Formula; Space group; System; Method; Remark; Result
SiH3F adsorbed on Si-terminated MnP-type RhSi(011) (axes b < a < c); -; -; optB88-vdW//rev-vdW-DF2; "the same calculation in rev-vdW-DF2 missed its lab check; some starts fell apart, so it may be short-lived"; "E_ad (negative = bound) -0.58 eV; energy of formation from HF(g), SiH₄(g) and H₂(g) -1.74 eV"
nickeline (NiAs); -; (0001) single crystal, transport along [11-20], fully diffuse surface scattering (p = 0); r2SCAN + a Boltzmann size-effect model; "not checked against measurements; its bulk resistivity comes from a calculation that missed its lab check; the lattice has imaginary phonons at 295 K in one or more functionals"; "ρ_film (5 nm, 295 K) 28.4 μΩ cm; ρ_film (10 nm, 295 K) 21.4 μΩ cm; ρ_film (20 nm, 295 K) 18.0 μΩ cm"
CH₃NH₂* on Al/Co-terminated CoAl(110); -; -; RPBE//rev-vdW-DF2; the same calculation in rev-vdW-DF2 missed its lab check on binding energies; "adsorption Gibbs free energy ΔG_ads(T, p) at T = 200 °C and p = 10 Pa, harmonic approximation 0.79 eV; adsorption Gibbs free energy ΔG_ads(T, p) at T = 300 °C and p = 10 Pa, harmonic approximation 1.04 eV; adsorption Gibbs free energy ΔG_ads(T, p) at T = 400 °C and p = 10 Pa, harmonic approximation 1.29 eV"
MgO; Fm-3m; in shear on (111) along [-1-12], other stresses relaxed; r²SCAN; past the first instability in r2SCAN; "minimum eigenvalue of the acoustic tensor at 17.5% shear strain 39.8 GPa; minimum eigenvalue of the acoustic tensor at 21% shear strain 21.9 GPa"
Ru; #194; F interstitial defect; GGA-PBEsol; not checked against measurements; site energy of F relative to its most favourable site, E_f − E_f,min 1.38 eV
non-crystalline InGaZnO₄ formed by cooling at 3 kelvin per picosecond; -; "O atom (bonded to 1 In, 1 Ga and 2 Zn; 2.77 Å from the defect) at an O vacancy (charge +2; the missing O was bonded to 3 In and 1 Zn; nearest metals In at 2.2 Å, In at 2.3 Å, In at 2.6 Å, Zn at 2.7 Å and Ga at 3.1 Å)"; HSE06 on r2SCAN geometries; "such values missed their lab check; a learned potential made the glass"; electric quadrupole coupling constant C_Q of the O-17 nucleus 2.42 MHz
half-Heusler MgPtSb; #216; relaxed using the r2SCAN functional; GGA-PBEsol; -; Fermi velocity averaged over the Fermi surface 8.75 ×10⁵ m/s
gas-phase reaction H2O + SiCl(OSiH3)3 → HCl + Si(OH)(OSiH3)3; -; "second reactant: a molecular model of a chloride; surface modeled: silica"; ωB97M-V//ωB97X-D3(BJ); not checked against measurements; "H(products) − H(reactants) at 298 K -13.7 kJ mol⁻¹; free enthalpy of reaction Δ_rG at 100 °C and 1 bar -11.2 kJ mol⁻¹; free enthalpy of reaction Δ_rG at 200 °C and 1 bar -10.9 kJ mol⁻¹; free enthalpy of reaction Δ_rG at 300 °C and 1 bar -10.8 kJ mol⁻¹; free enthalpy of reaction Δ_rG at 400 °C and 1 bar -10.7 kJ mol⁻¹"